DFT results

Compound; Space group; Case; Method; Typical nearest-neighbor distance d(Zn–Zn) [Å]; Typical shortest Zn–Sc distance for each Zn atom [Å]; Typical shortest Zn–Al distance for each Zn atom [Å]; Typical nearest-neighbor distance d(Sc–Sc) [Å]; Typical shortest Sc–Al distance for each Sc atom [Å]; Typical nearest-neighbor distance d(Al–Al) [Å]
Al3Sc; #221; zinc atoms randomly occupying aluminum lattice sites, c = 12.0/100 per lattice site, or 16% relative to Al sites only; DFT (PBEsol); 2.86; 2.87; 2.83; 4.03; 2.86; 2.85